Simulation summary

When As on C's site next to O on C's site in C (space group Fd-3m) (charge +1, Cs symmetry) is calculated with r²SCAN, the average O–C bond length over 2 bonds to the defect O is 1.418 Å and the total spin magnetic moment is 0 μB.